Q: What does GGA-PBEsol give for Al2PBi (space group I-42d)?
A: The min. optical phonon freq. at Γ (imag. as negative) is 55.92 1/cm.

Q: What does PET-OMat-S (machine-learned potential) give for InCuSn (space group F-43m)?
A: The min. optical phonon freq. at Γ (imag. as negative) is 112.9 1/cm.

Task: estimate the HISS result for L12 Pt3Pb (space group Pm-3m).
Answer: min. optical phonon freq. at Γ (imag. as negative) 88.04 1/cm

Q: What does r2SCAN meta-GGA give for Cu2InGaS4 (space group I-4)?
A: The min. optical phonon freq. at Γ (imag. as negative) is 75.95 1/cm, the lattice thermal conductivity at room temperature, averaged over x, y and z is 7.864 W/m·K, the in-plane (⊥ c) lattice thermal conductivity at room temperature is 7.821 W/m·K, the c-axis lattice thermal conductivity at room temperature is 7.952 W/m·K and the mean κ_lat of the monoisotopic crystal at room temperature is 7.898 W/m·K.

Task: estimate the HSE06 hybrid DFT result for SrZnP (space group C2/m).
Answer: min. optical phonon freq. at Γ (imag. as negative) 99.71 1/cm

Q: What does GGA-PBEsol give for Hf2CS (space group R-3m)?
A: The min. optical phonon freq. at Γ (imag. as negative) is 136.3 1/cm, the ab-plane electron-phonon resistivity at room temperature is 21.59 micro-ohm cm, the phonon-induced electrical resistivity in the c direction at room temperature is 123.0 micro-ohm cm, the λ is 0.385 and the 300 K electron mean free path is 8.075 nm.

Task: estimate the r2SCAN+rVV10 result for GeTiS2Se2 (space group P3m1).
Answer: min. optical phonon freq. at Γ (imag. as negative) 16.32 1/cm

Task: estimate the PET-MAD-S 1.6 (machine-learned potential) result for Mg2Pb4TeSSe4 (space group C2/m).
Answer: min. optical phonon freq. at Γ (imag. as negative) 19.68 1/cm

Task: estimate the vdW-DF2 result for lonsdaleite-type Sn.
Answer: min. optical phonon freq. at Γ (imag. as negative) 26.49 1/cm

Q: What does PET-MAD-S 1.6 (machine-learned potential) give for Cd3ZnS2Te2 (space group P3m1) (P = 3 GPa)?
A: The min. optical phonon freq. at Γ (imag. as negative) is 25.36 1/cm.

Task: estimate the MACE-MPA-0 (machine-learned potential) result for HgZn3SSe3 (space group P3m1).
Answer: min. optical phonon freq. at Γ (imag. as negative) 24.85 1/cm

Task: estimate the r2SCAN meta-GGA result for Pb5S2Se3 (space group R-3m).
Answer: min. optical phonon freq. at Γ (imag. as negative) 22.48 1/cm